{"compound": "amorphous InGaZnO4 of low density (5.53 g/cm³)", "system": "24 Ga atoms, defect-free, quenched sample 2", "method": "r2SCAN with semicore states", "remark": "such values missed their lab check; a learned potential made the glass", "overall mean magnitude of the ⁷¹Ga NMR quadrupolar coupling C_Q [MHz]": 18.5, "average absolute ⁷¹Ga NQCC (C_Q) across the 18 sites bonded to 4 O atoms [MHz]": 18.2, "average absolute ⁷¹Ga NQCC (C_Q) across the 6 sites bonded to 5 O atoms [MHz]": 19.2}